Calculated properties

| Compound | Space group | Method | Average electron effective mass [m0] |
|---|---|---|---|
| PbCaAgLiBr6 | R3, No. 146 | r²SCAN | 0.97 |
| YLiTe2 | P-3m1, No. 164 | PBEsol | 0.41 |